| compound | symmetry | case | functional | result |
|---|---|---|---|---|
| VW | Cmmm | - | PBEsol | density of states within about 0.2 eV of the Fermi level 0.877 states/eV per atom; mean Fermi velocity 5.058 10⁵ m/s |
| AlGaIn2P4 | R3m, #160 | under uniaxial strain of -2.4% in the [11-20] direction | PBE | theoretical smallest direct gap 0.751 eV |
| AlBi2O6Sc | R3, #146 | - | SevenNet-0 (machine-learned potential) | elastic constant C44 44.59 GPa; Poisson's ratio (Hill average) 0.288; longitudinal speed of sound in a polycrystal 4.699 km/s; transverse speed of sound in a polycrystal 2.563 km/s; elastic Debye temperature 365.1 K |
| AlGa3O6 | R3 | +3% biaxial strain in the (0001) plane | LDA | mean electron effective mass 0.26 m_e |